DFT results

formula  space group  theory  result
tetragonal Ga1 In1 Se4 Zn1  I-4, #82  r2SCAN+rVV10  B/G 1.85; longitudinal acoustic velocity 3.75 km s⁻¹; transverse sound velocity 2.10 km s⁻¹; average elastic wave velocity vm 2.34 km s⁻¹; Debye temperature TD 238 K; theoretical minimum κL 0.52 W/m-K
tetragonal Rh1 Zn4  I4/m, #87  r²SCAN  absorption cross section per unit volume of a small sphere in water from 400 to 700 nm 15 μm²/μm³; absorption cross section per unit volume of a small sphere in water from 700 to 1350 nm 5.6 μm²/μm³
Sc2PdB6  Pbam  r²SCAN  g(EF) 0.30 per eV per atom
orthorhombic Ag1 Au14 Ge1  Amm2, #38  r²SCAN  closest Au–Ge contact distance 2.87 Å; closest Ag–Au contact distance 2.89 Å; smallest gold–gold separation d_min 2.90 Å
hexagonal ordered Sr0.5Ca0.5P  P-62m, #189  r2SCAN+rVV10  me* (DOS) 0.73 m_e; conduction band effective density of states Nc at room temperature 1.6e+19 cm^-3; splitting between the lowest and second-lowest conduction bands 0.06 eV; effective hole mass 0.60 m_e; density-of-states mass md* for holes 0.95 m_e; valence band effective density of states Nv at room temperature 2.3e+19 cm^-3
tetragonal Cs3 F6 Gd1  I4/m, #87  r²SCAN  valence band effective density of states Nv at room temperature 2.7e+21 cm^-3; splitting between the top valence band and the next same-spin band 0.00 eV; absolute energy difference between the majority- and minority-spin VBMs 0.79 eV
hexagonal Ba1 Mn2 O6 Sr1  P6_3/mmc, #194  r2SCAN+U  modulus of rigidity (G) 86.7 GPa; E-modulus 215 GPa; negative ratio of transverse to axial strain 0.24; volumetric mass density 5.86 g cm⁻³; K 137 GPa; elastic anisotropy index Aᵁ 0.13
Nd5Ge3C  P63/mcm  r²SCAN  interband part of Im ε(ω) at a photon energy of 0.5 eV 31; interband part of Im ε(ω) at a photon energy of 0.75 eV 26; interband part of Im ε(ω) at a photon energy of 1 eV 27; interband part of Im ε(ω) at a photon energy of 1.25 eV 17; interband part of Im ε(ω) at a photon energy of 1.5 eV 17; interband part of Im ε(ω) at a photon energy of 2 eV 15
rhombohedral magnesium aluminium oxide (MgAl2O4)  R3m, #160  r²SCAN  ab-plane effective electron mass 0.42 m_e; c-axis electron effective mass 2.9 m_e
orthorhombic Ba1 Cu2 Si1  Pmmn, #59  r²SCAN  modulus of rigidity (G) 25.7 GPa; E-modulus 67.8 GPa; negative ratio of transverse to axial strain 0.32; volumetric mass density 5.75 g cm⁻³; K 61.1 GPa; elastic anisotropy index Aᵁ 0.60
Sn3Te2S  Immm  r2SCAN+rVV10  L* value 87; a* -1; yellowness (b*) 1; chroma C* 2
cubic Al1 Li1 Pt1 Sc1  F-43m, #216  r²SCAN  reflectance dip wavelength 480 nm; reflectivity at the dip 40 %